Crystal & Functional & Remark & Result \\
\hline
Os(0001) on SiO2(111) (α-cristobalite structure) & r2SCAN+rVV10 with HSE06 band edges & - & electron barrier 3.50 eV \\
cubic Ca(110) on top of trigonal GeO2(10-10) & r2SCAN+rVV10 with HSE06 band edges & this method failed a lab check: a barrier's change between two metals on one substrate & electron barrier 0.03 eV; hole barrier 5.40 eV \\
film of amorphous Sc0.9B0.1O1.5 on 4H-SiC & r2SCAN with hybrid band edges & a learned potential made the glass; this method failed a lab check: barrier for electrons & electron barrier 0.736 eV \\
film of amorphous Sr0.8Zr0.2O1.2 on GaN & r2SCAN with hybrid band edges & a learned potential made the glass; this method failed a lab check: barrier for electrons & electron barrier 1.609 eV \\
film of amorphous CaO on Si3Ge & r2SCAN with hybrid band edges & a learned potential made the glass; this method failed its lab check & electron barrier 1.715 eV \\
hexagonal Hf(0001) on top of cubic InAs(111)A & r2SCAN+rVV10 with HSE06 band edges & this method failed a lab check: a barrier's change between two metals on one substrate & electron barrier 0.14 eV; hole barrier 0.13 eV \\
Pbcn Mo2C(010) on Fm-3m Li3Sb(111) & r2SCAN+rVV10 with HSE06 band edges & this method failed a lab check: a barrier's change between two metals on one substrate & electron barrier 0.68 eV; hole barrier 0.35 eV \\
1L α-In2Se3 (tetrahedral In down)/IrTe2 & r2SCAN+rVV10 with HSE06 band edges & this method failed a lab check: a barrier's change between two contacts, against spectra & electron barrier 0.863 eV; hole barrier 0.675 eV \\
Al(111)/Si3N4(10−10) (α-silicon nitride structure) & r2SCAN+rVV10 with HSE06 band edges & - & electron barrier 4.13 eV \\
film of amorphous Ti0.7Y0.3O1.85 on AlGaAs2 & r2SCAN with hybrid band edges & a learned potential made the glass; this method failed its lab check & electron barrier 0.266 eV \\
tetragonal ZrAl3(001) on top of orthorhombic PbCl2(100) & r2SCAN+rVV10 with HSE06 band edges & this method failed a lab check: a barrier's change between two metals on one substrate & electron barrier 1.73 eV \\
hexagonal Ti5Si3(0001) on top of rhombohedral GeSb2Te4(0001) & r2SCAN+rVV10 with HSE06 band edges & this method failed a lab check: a barrier's change between two metals on one substrate & electron barrier -0.06 eV; hole barrier 0.18 eV \\
1L BiOI/AuIn2(111) & r2SCAN+rVV10 with HSE06 band edges & this method failed a lab check: a barrier's change between two contacts, against spectra & electron barrier -0.543 eV \\
tetragonal MnPt(001) on top of tetragonal AlGaAs2(001) [zincblende (100)] & r2SCAN+rVV10 with HSE06 band edges & this method failed a lab check: a barrier's change between two metals on one substrate & electron barrier 1.32 eV; hole barrier 0.43 eV \\
film of amorphous Sr0.8Si0.2O1.2 on 4H-SiC & r2SCAN with hybrid band edges & a learned potential made the glass; this method failed a lab check: barrier for electrons & electron barrier -0.045 eV \\
1L Bi2Se3/Sn(101) & r2SCAN+rVV10 with HSE06 band edges & this method failed a lab check: a barrier's change between two contacts, against spectra & electron barrier -0.892 eV \\
monolayer MoTe2 on IrTe2 & r2SCAN+rVV10 with HSE06 band edges & this method failed a lab check: a barrier's change between two contacts, against spectra & electron barrier 0.837 eV; hole barrier 0.539 eV \\
tetragonal MoO2(100) on top of cubic PbS(111) & r2SCAN+rVV10 with HSE06 band edges & this method failed a lab check: a barrier's change between two metals on one substrate & electron barrier 0.52 eV \\
Pm-3m FeCo(110) on I4mm Pb2ZrTiO6(100) [perovskite (110)] & r2SCAN+rVV10 with HSE06 band edges & this method failed a lab check: a barrier's change between two metals on one substrate & electron barrier 0.60 eV; hole barrier 2.52 eV \\
β-Ga2O3(-201) contacted by Yb & r2SCAN with HSE06 band edges & this method failed its lab check & electron barrier -0.48 eV; hole barrier 4.67 eV \\
PtPb4 on Cd2SeTe(110) & r2SCAN with HSE06 band edges & this method failed its lab check & electron barrier 0.34 eV \\
hexagonal SrAg5(10-10) on top of orthorhombic PdSe2(001) & r2SCAN+rVV10 with HSE06 band edges & this method failed a lab check: a barrier's change between two metals on one substrate & electron barrier 0.29 eV \\
TiSi2(010) [Cmcm] on top of cubic MgIn2S4(100) & r2SCAN+rVV10 with HSE06 band edges & this method failed a lab check: a barrier's change between two metals on one substrate & electron barrier 0.09 eV; hole barrier 2.63 eV \\
orthorhombic Ir3Si4(100) on top of cubic TlBr(100) & r2SCAN+rVV10 with HSE06 band edges & this method failed a lab check: a barrier's change between two metals on one substrate & electron barrier 0.13 eV \\
film of amorphous BaO on InGaAs2 & r2SCAN with hybrid band edges & a learned potential made the glass; this method failed its lab check & electron barrier 2.153 eV \\
Ta(110)/LiAlO2(100) (γ-LiAlO2 type) & r2SCAN+rVV10 with HSE06 band edges & - & electron barrier 2.17 eV \\
film of amorphous CaO on Ge7Sn & r2SCAN with hybrid band edges & a learned potential made the glass; this method failed its lab check & electron barrier 2.777 eV \\
InAlP2(001) contacted by Sn & r2SCAN with HSE06 band edges & this method failed a lab check: a barrier's change between two contacts on one III–V crystal; this method failed a lab check: a barrier's change between two nitrides or other such compounds on Si or Ge & electron barrier 0.83 eV \\
CuPd(110)/LaInO3(010) (orthorhombic perovskite type) & r2SCAN+rVV10 with HSE06 band edges & - & electron barrier 2.40 eV \\
I4/mmm Pt2Si(112) on I4mm Pb2ZrTiO6(100) [perovskite (110)] & r2SCAN+rVV10 with HSE06 band edges & this method failed a lab check: a barrier's change between two metals on one substrate & electron barrier 0.62 eV; hole barrier 2.49 eV \\
amorphous BaO on InP & r2SCAN with hybrid band edges & a learned potential made the glass; this method failed its lab check & electron barrier 1.844 eV \\
film of amorphous Nb2O5 on 1L WSe2 & r2SCAN with hybrid band edges & a learned potential made the glass; this method failed its lab check & electron barrier -0.69 eV \\